compound & case & theory & mean W-W bond length between it and the surface before the kick [Å] & ⟨d(W-H)⟩ to the surface before the kick [Å] & ⟨d(H-W)⟩ to the surface before the kick [Å] & W-H bond length within the group before the kick [Å] & summed Bader atomic charges of the moiety before the momentum kick [e] & Bader charge on the kicked W atom before the kick [e] \\
\hline
initially clean W(110) with 14.2 H atoms added per nm² & recoil ejection of WH from the surface, outward-normal kick to the whole WH group incl. shared ligands, 10 W-W, 2 W-H and 2 H-W bonds to the surface, W 1.10 Å below the highest atom, 0.85 nm² cell, 0 K & r2SCAN & 2.89 & 2.04 & 2.04 & 1.90 & -0.06 & 0.35 \\